r²SCAN on HSE06 geometries run on c-Si, complex of substitutional B and substitutional Au (BSi–AuSi), charge 0, spin 1, about C1 symmetry, nucleus: Si with 4 Si at 2.35 to 2.36 Å, 6.82 Å from the atom with the most spin (remark: the ground state is unsure) finished: net spin on the atom (in its Voronoi cell) = 0.035 electrons
r²SCAN on HSE06 geometries run on 4H-SiC, Mn dopant on a Si site (MnSi), 4H polytype, charge 0, spin 3/2, on the hexagonal site of Si, about C3v symmetry, nucleus: Mn with 4 C at 1.96 to 2.00 Å, part of the defect and with the most spin (remark: may be spin-contaminated) finished: net spin on the atom (in its Voronoi cell) = 3.046 electrons